Computed values

rigid-ion Morse (force field) gives Ba2ZrTiO6 (space group P4mm) (-1.5% biaxial strain in the (110) plane) an energy relative to the unstrained cell of 6.734 meV/atom and a mean in-plane stress, positive in tension of -5.325 GPa.
SevenNet-0 (machine-learned potential) predicts that GeSi2N4 (space group R3m) (+3.6% biaxial strain in the (11-20) plane) has an energy relative to the unstrained cell of 43.25 meV/atom and a mean in-plane stress, positive in tension of 19.43 GPa.